Simulation summary

We ran DFT-r2SCAN on TbRhO3 (Pnma) (at 300 K) and found that its phonon thermal conductivity along the a axis is 6.5 W/m·K, its phonon thermal conductivity along b is 5.3 W/m·K and its LTC along the c-axis is 5.4 W/m·K.